{"formula": "m-HfO2", "case": "S–vacancy complex (S_O–V_O), on the O site with 3 Hf neighbours at a mean 2.08 Å and the O site with 3 Hf neighbours at a mean 2.08 Å, net spin 0 μB at charge +2 and 1 μB at charge +1, in a metastable form at charge +1", "xc": "HSE", "remark": "it has rearranged away from the named sites; the host also self-traps holes; such barriers missed their lab check, and real ones can be far lower", "classical capture barrier from the configuration-coordinate curves (hole capture at charge +1) [eV]": 2.32}
{"formula": "interstitial F at the coincidence interface of B20 CoSi(001) with bcc Ta(110)", "case": "one solute atom per 1.15 nm², matched at 6:15 surface cells, rotated by 1°, Ta strained by 2.7% and -3.2%", "xc": "GGA-PBEsol", "remark": "not checked against measurements; an idealized interface, with no sites tried inside the Ta; the interface was relaxed in a higher electronic state", "segregation energy from an interstitial site in bulk CoSi (negative if bound) (most stable site) [eV]": -4.93}
{"formula": "Ge", "case": "N–F complex (N_Ge–F_i), at the measured lattice, charge 0, C1 but nearly Cs symmetry, local vibrational mode: the 2nd highest of 4", "xc": "r²SCAN", "remark": "the structure may be metastable in r2SCAN", "harmonic wavenumber [cm-1]": 579, "harmonic wavenumber (64-site cell, one k-point) [cm-1]": 574, "harmonic wavenumber (¹⁵N in place of ¹⁴N at the defect's N) [cm-1]": 561}
{"formula": "F/InP(110) with 16.3 F atoms nm⁻² adsorbed on the originally clean surface", "case": "removal of one surface atom as InF(g), 1.47 nm² cell", "xc": "rev-vdW-DF2//r2SCAN+rVV10", "remark": "not checked against measurements; a rebuilt layer, which a real surface needn't reach; an upper bound", "removal energy (at the easiest site found, with any ligands taken from the surface) [eV]": 3.63}
{"formula": "Os", "sg": "No. 194", "case": "interstitial F (F_i), most stable site, F next to 4 Os, F taken from F2 gas", "xc": "PBEsol on rescaled r2SCAN geometries", "remark": "not checked against measurements", "solution energy (without zero-point energy) [eV]": 5.28, "solution energy (with zero-point energy from r2SCAN) [eV]": 5.36}
{"formula": "Si0.5Ge0.5(100), with OH on each dimer's Si and H on its Ge, on alternate sides of the row", "case": "band of the rock of CH3 bonded to Si (mixed with the antisymmetric Si-C stretch of CH3 bonded to Si; the 2nd highest in wavenumber of 3 such; 2 modes per cell) at the reacting site after the step O-H* + SiMe3(NMe2) → O-SiMe3* + HNMe2, 1.2 nm² cell", "xc": "rev-vdW-DF2", "remark": "not checked against measurements; one random arrangement of the alloy; the product may have lower forms", "infrared intensity (per cell, field normal to the surface) [km/mol]": 10}
{"formula": "an intermediate of the gas-phase insertion SiHCl3 + GeH2 → GeH3SiCl3", "case": "singlet, with both the old and the new bonds, off the path", "xc": "PBE0-D3(BJ)//ωB97X-D3(BJ)", "remark": "not checked against measurements", "enthalpy at 298 K relative to the separated reactants [kJ/mol]": -62.7}
{"formula": "amorphous HfOF2", "case": "reaction Hf(HCOO)* + F* + HCOOH(g) → Hf(HCOO)2* + HF(g) at a top Hf atom (originally bonded to 6 F), 1.39 nm² cell", "xc": "ωB97M-V//r2SCAN+rVV10", "remark": "not checked against measurements; a state may be metastable; one site of one small amorphous model", "reaction energy of the ligand's uptake [eV]": -0.49}
{"formula": "6-atom iron cluster on the (111) surface of rhodium", "case": "unreacted with the surface", "xc": "RPBE", "remark": "the same calculation in r2SCAN+rVV10 missed its lab check", "energy of the heaped or upright form less the flat-lying form [eV]": 0.51}
{"formula": "Ru(0001)-(1×1)-H with H in all fcc hollows", "case": "Si atom (in a molecule with no bond to the surface; bonded to 2 N and 2 C) of intact adsorbed SiMe2(NMe2)2, coverage 0.99 per nm²", "xc": "RPBE ΔSCF on r2SCAN+rVV10 geometries", "remark": "its lab check passed, but had no case like this; at best metastable, as a reacted form is lower; the hole is probably overscreened in this small cell", "core-level Si 2p3/2 binding energy (from the Fermi level, calibrated to one measured line) [eV]": 100.71}
{"formula": "pristine monoclinic ZrO2(-111)", "case": "F atom (bonded to Xe, and to Zr of the surface) of intact adsorbed XeF2, coverage 0.75 per nm²", "xc": "HSE06 ΔSCF on r2SCAN+rVV10 geometries", "remark": "its lab check passed, but had no case like this; at best metastable, as a reacted form is lower; less sure, as electrons probably drifted into a level that the hole pulls down", "core-level F 1s binding energy (from the vacuum level of the adsorbate-free surface, calibrated to one measured line) [eV]": 690.46}
{"formula": "Nb(110) surface carrying 9.8 adsorbed bromine atoms per nm², with no termination before adsorption", "case": "reaction HBr(g) → Br(surface) + 1/2 H2(g), 0.92 nm² cell", "xc": "rev-vdW-DF2//r2SCAN+rVV10", "remark": "r2SCAN+rVV10 missed its lab check", "mean reaction energy (from zero up to this coverage) [eV]": -2.10}
{"formula": "a Ga dangling bond (backed by three N) with added OH near the interface of SiO2 on the polar faces of Al0.25Ga0.75N", "case": "0.6 Å into the Al0.25Ga0.75N from interface 1, the metal face, (0001), of Al0.25Ga0.75N against SiO2", "xc": "HISS", "remark": "one site in one model; the site was built around H, so may be tight; a lower structure may be missing; not checked against measurements", "binding energy (positive if bound) relative to a free OH radical (charge +1 before and after) [eV]": 1.21}
{"formula": "amorphous indium gallium zinc oxide with an atomic ratio of In:Ga:Zn = 2:3:1", "case": "In atom (neighbours O at 2.08, 2.10, 2.13, 2.19 and 2.31 Å; nearest metal Ga at 3.03 Å; 5.51 Å from the defect) at an O vacancy holding one H (charge 0; as H on metal; the missing O was bonded to 1 In and 2 Ga; nearest metals Ga at 1.8 Å, Ga at 2.0 Å, In at 2.5 Å, In at 2.6 Å and Ga at 3.5 Å)", "xc": "r²SCAN", "remark": "a learned potential made the glass; it may ionize in a larger cell; this form is never the stable one in HSE06", "net s spin on the atom (in its PAW sphere) [electrons]": 0.011, "net p spin on the atom (in its PAW sphere) [electrons]": 0.002, "net d spin on the atom (in its PAW sphere) [electrons]": 0.000}
{"formula": "clean W(110) dosed with 14.2 F atoms per nm²", "case": "one impact of a neutral 25 eV Ar atom, incident along the normal, aimed at a point 0.1 Å from the highest W atom, on a line that passes 1.27 Å from F 1.6 Å above the top and 1.48 Å from F 1.6 Å above the top, slab at 0 K", "xc": "r²SCAN", "remark": "not checked against measurements; one trajectory, not a mean", "lasting energy change (of the relaxed slab and whatever left it, at rest, over the untouched slab and the free projectile) [eV]": 9.81}
{"formula": "amorphous indium gallium zinc oxide with an atomic ratio of In:Ga:Zn = 5:1:6", "case": "O atom (bonded to 3 In and 1 Zn at 1.92 to 2.26 Å), defect-free, quenched sample 5", "xc": "r2SCAN with semicore states", "remark": "such values missed their lab check; a learned potential made the glass", "quadrupole coupling C_Q of ¹⁷O [MHz]": 2.47}
{"formula": "pristine iridium (111) substrate", "case": "Cl atom (bonded to In) of intact adsorbed InCl3, coverage 0.98 per nm²", "xc": "r2SCAN on r2SCAN+rVV10 geometries", "remark": "at best metastable, as a reacted form is lower; a charge-transfer final state, so the main line may lie higher", "Bader charge of Cl (with the core hole, counting its charge) [e]": 0.06, "adsorbate's gain of Bader electrons with the core hole (which overstates the charge transfer)": 0.72}
{"formula": "Ge-doped BP (F-43m, 6.7×10²⁰ cm⁻³, 1.56% of P sites substituted)", "case": "periodic array of neutral dopants, at the undoped r2SCAN lattice", "xc": "r²SCAN", "remark": "the same calculation in HSE06 missed its lab check", "change from spin-orbit coupling in the optical effective mass (undoped host with as many holes in rigid bands) [%]": 2}
{"formula": "SiCl4(ads) → SiCl3(ads) + Cl(ads) on Me-amd-precovered (3.2 nm⁻²) Co/Si-terminated CoSi(100)", "case": "1.56 nm² cell, Me-amd: N,N'-dimethylacetamidinate", "xc": "harmonic transition-state theory on rev-vdW-DF2", "remark": "this method missed its lab check on clean surfaces' barriers; the layer has a lower arrangement that the search missed; the barrier may be too low, as DFT didn't follow the whole path; a lower path may have been missed; any barrier to entering the layer is left out; may be too fast, as any rise to the separated fragments isn't counted", "log10 of the reaction probability per collision from the gas (300 °C, if the layer doesn't block it)": -2.4}
{"formula": "regular Zn atom (as a self-trapping site) near the interface of amorphous Al2O3 on amorphous InGaZn4O7", "case": "3.5 Å into the amorphous InGaZn4O7 from interface 2, at a site bonded to 4 O", "xc": "HSE", "remark": "one site in one model", "net spin moment (charge state 0) [μB]": 0.00}
{"formula": "wurtzite AlN", "sg": "P63mc", "case": "Ga on Al's site next to interstitial N, charge +1, spin 1, about Cs symmetry, nucleus: N with 4 Al at 1.84 to 1.91 Å, 3.63 Å from the atom with the most spin, mean of 2 alike", "xc": "PBEsol on HSE06 geometries", "isotropic ¹⁴N hyperfine coupling a [MHz]": 3.02, "axial ¹⁴N hyperfine coupling b (A∥ = a + 2b) [MHz]": 0.94, "quadrupole coupling eQVzz/h of ¹⁴N [MHz]": -0.44, "net spin on the atom (in its Voronoi cell) [electrons]": 0.033}
{"formula": "gaseous PhCOOH", "case": "name: benzoic acid", "xc": "G0W0@ωB97X-D3(BJ)//ωB97X-D3(BJ)", "binding energy of occupied level 7 (counted from the highest, with levels of like energy grouped) [eV]": 14.3, "binding energy of occupied level 8 (counted from the highest, with levels of like energy grouped) [eV]": 14.9, "binding energy of occupied level 9 (counted from the highest, with levels of like energy grouped) [eV]": 15.3, "binding energy of occupied level 10 (counted from the highest, with levels of like energy grouped) [eV]": 15.6, "binding energy of occupied level 11 (counted from the highest, with levels of like energy grouped) [eV]": 15.6, "binding energy of occupied level 12 (counted from the highest, with levels of like energy grouped) [eV]": 16.4}
{"formula": "a 3-atom Mn cluster on θ-TaN(0001), with a full layer of NH in the places of the next N", "case": "lowest flat-lying form", "xc": "GGA-PBEsol", "remark": "an idealized termination", "shortest Mn-Mn distance within the cluster [Å]": 2.21, "shortest distance to a surface N atom [Å]": 1.92, "net Bader charge on the cluster [e]": 1.36, "net Hirshfeld spin moment on the cluster [μB]": 3.4, "adhesion energy against the free cluster frozen in this shape (positive if bound) [eV]": 6.91}
{"formula": "Cu", "sg": "No. 225", "case": "periodically ordered alloy containing 1 Mn_Cu per 16 Cu lattice sites, neutral Cu15Mn cell of symmetry Im-3m, in tension along [110], other stresses relaxed", "xc": "r²SCAN", "distance between the Cu-Cu neighbours that the load stretches most (at 0% tensile strain) [Å]": 2.524, "distance between the Cu-Cu neighbours that the load stretches most (at 1% tensile strain) [Å]": 2.552, "distance between the Cu-Cu neighbours that the load stretches most (at 2.5% tensile strain) [Å]": 2.595, "distance between the Cu-Cu neighbours that the load stretches most (at 5% tensile strain) [Å]": 2.670, "distance between the Cu-Cu neighbours that the load stretches most (at 6.2% tensile strain) [Å]": 2.708, "distance between the Cu-Cu neighbours that the load stretches most (at 6.9% tensile strain) [Å]": 2.728}